Ba<sub>3</sub>ZrTi<sub>2</sub>O<sub>9</sub> in Cmm2
functional: GLLB-SC
m<sub>e</sub>*: 0.85 m_0

Cd<sub>2</sub>ZnSe<sub>3</sub> in P3m1, (11-20) plane strained biaxially by +1.5%, remaining dimensions unchanged
functional: PBEsol
m<sub>e</sub>*: 0.06 m_0

Na3SbS3 in R3c, at 6 GPa
functional: PBEsol
m<sub>e</sub>*: 0.72 m_0

W<sub>2</sub>Mo<sub>2</sub>Se<sub>7</sub>Te in P3m1
functional: GFN1-xTB (tight binding)
m<sub>e</sub>*: 0.77 m_0

Cs<sub>2</sub>Ca<sub>2</sub>Cl<sub>5</sub>Br in Cmmm
functional: RPBE
m<sub>e</sub>*: 0.75 m_0

GaAl<sub>3</sub>As<sub>4</sub> in Cm, [001], [010] shear strain component = +3%
functional: PBE
m<sub>e</sub>*: 0.13 m_0

TiSiC<sub>2</sub> in P3m1, +3% biaxial strain parallel to (0001)
functional: PBE
remark: doubtful
m<sub>e</sub>*: 0.87 m_0

Al2YLuO6 in P4/mmm, on the lattice of LaYAl2O6
functional: r2SCAN
m<sub>e</sub>*: 0.49 m_0

Al<sub>4</sub>SiO<sub>8</sub> in C2/m, pressure: 1.5 GPa
functional: rev-vdW-DF2
m<sub>e</sub>*: 0.41 m_0

Mg<sub>3</sub>ZnO<sub>4</sub> in Cmmm, -2.4% uniaxial deformation along [010]
functional: WC
m<sub>e</sub>*: 0.30 m_0

Mg<sub>2</sub>GaAl<sub>3</sub>O<sub>8</sub> in Cm, +1.5% uniaxial deformation along [010]
functional: mBJ
m<sub>e</sub>*: 0.41 m_0

monoclinic Li2ZrO3 in C2/c
functional: RPBE
m<sub>e</sub>*: 0.79 m_0

thortveitite-type Mg2As2O7 in C2/m
functional: r2SCAN
m<sub>e</sub>*: 0.42 m_0

HfSSe in P3m1
functional: PBE+D3(BJ)
m<sub>e</sub>*: 0.50 m_0

zincblende MgS
functional: LDA
m<sub>e</sub>*: 0.25 m_0

GeBi<sub>3</sub>SbTe<sub>7</sub> in P3m1
functional: PBE
m<sub>e</sub>*: 0.11 m_0

NaBiCl<sub>4</sub>, freestanding sheet
functional: PBE
m<sub>e</sub>*: 0.60 m_0

Cd<sub>3</sub>ZnSSe<sub>3</sub> in Cm
functional: PBEsol
m<sub>e</sub>*: 0.07 m_0

BaHfTi2O7 in Imma, at 4 GPa
functional: PBEsol
m<sub>e</sub>*: 0.96 m_0

Cs<sub>2</sub>PbO<sub>3</sub> in Cmc2<sub>1</sub>, pressure: 4 GPa
functional: PBEsol+D3
m<sub>e</sub>*: 0.45 m_0

NaLiTa<sub>2</sub>O<sub>6</sub> in R3
functional: PBEsol
m<sub>e</sub>*: 2.48 m_0

Hf<sub>2</sub>TiVO<sub>8</sub> in Cm
functional: r2SCAN
remark: doubtful
m<sub>e</sub>*: 2.26 m_0

Na2PtH4 in I4/mmm, +3% biaxial strain in the (100) plane, other dimensions held
functional: PBE
m<sub>e</sub>*: 0.52 m_0

Cd<sub>2</sub>Al<sub>3</sub>InSe<sub>8</sub> in C2
functional: mBJ
m<sub>e</sub>*: 0.26 m_0

CuAsF4 in R-3m
functional: PBE
m<sub>e</sub>*: 1.17 m_0

PbLaAlO<sub>4</sub> in I4mm
functional: PBEsol
m<sub>e</sub>*: 0.53 m_0

GeSi<sub>3</sub>O<sub>8</sub> in P2/m, +3% biaxial strain parallel to (001)
functional: LDA
m<sub>e</sub>*: 0.44 m_0

K<sub>2</sub>PbO<sub>3</sub> in Cmcm
functional: PBE
m<sub>e</sub>*: 0.48 m_0

InNbO<sub>4</sub> in P-4m2, pressure: 6 GPa
functional: PBE
m<sub>e</sub>*: 0.69 m_0

MgZn<sub>3</sub>Cd<sub>2</sub>O<sub>6</sub> in Cm, -2% biaxial strain parallel to (100)
functional: PW91
m<sub>e</sub>*: 0.14 m_0

cubic Y2O3 in Ia-3
functional: r2SCAN
m<sub>e</sub>*: 0.56 m_0

SrFe2TiO6 in R3
functional: PBEsol
remark: doubtful
m<sub>e</sub>*: 4.04 m_0